Calculated properties

[TASK on r2SCAN+rVV10 geometries] orthorhombic (Pca2_1) Hf0.5Zr0.5O2(001) ferroelectric capacitor with W(110) electrodes at zero bias, film of 8 cation layers, cation-ordered alloy, lattice-matched bcc W, sharp interfaces and one domain, cubic fluorite as the P = 0 reference, first metal plane of the top electrode made of Ta, P up, toward the top interface (remark: the same calculation in HSE06 missed its lab check): n-type SBH (polarization away from the interface) = 1.81 eV, φ_Bn at the interface where P points from the film into the electrode = 1.69 eV, hole barrier Φ_h at the interface with negative bound polarization charge = 3.53 eV, hole barrier Φ_h at the interface with positive bound polarization charge = 3.65 eV
[HSE06 on r2SCAN geometries] GaN (P63mc) with Zr on 6.25% of the Ga sites (2.7×10²¹ cm⁻³), periodic array of neutral dopants, at the undoped r2SCAN lattice, no spin-orbit coupling (remark: not checked against measurements; unreliable, as the coarse k-mesh may polarize the carriers falsely; dopant states pin the Fermi level, so the carrier count is an estimate): total magnetization per dopant atom = 0.51 Bohr magnetons, local magnetization on Zr = 0.19 Bohr magnetons, local magnetic moment on the neighbors of Zr = -0.01 Bohr magnetons